Calculated properties

one Al atom on a defect-free, freestanding hexagonal SiO2 bilayer, at the relaxed adatom position
functional: r2SCAN+rVV10
remark: this method missed its lab check
distance from the sheet's mid-plane: 4.76 Å